First-principles data

| Formula | Case | Theory | Remark | ¹⁷O C_Q [MHz] | Quadrupole asymmetry parameter η |
|---|---|---|---|---|---|
| amorphous InGaZnO4 of low density (5.24 g/cm³) | O atom (bonded to 1 In, 1 Ga and 1 Zn; 2.76 Å from the defect) at interstitial H (charge -1; as a hydroxyl; nearest metals Zn at 2.5 Å, Ga at 2.5 Å, In at 2.6 Å, In at 2.7 Å and Zn at 3.0 Å) | r2SCAN meta-GGA | such values missed their lab check; a learned potential made the glass; metals trap two of the electrons, and in HSE06 such forms are almost never as stable as charge +1; includes a lasting rearrangement of the glass; the sign means little, as η is near 1 | -5.91 | 0.92 |